Computed values

Crystal & Symmetry & Case & Functional & Distance from Y to C (the 3 nearest C) [Å] & Stretching force constant between Y and C (the 3 nearest C) [eV/Å²] & Distance from Y to C (the 4th nearest C) [Å] & Stretching force constant between Y and C (the 4th nearest C) [eV/Å²] \\
\hline
4H-SiC & P63mc & Y on Si's site, 4H polytype, quasi-cubic (k) Si site, charge -1 & r²SCAN & 2.21 & 12.1 & 2.24 & 10.6 \\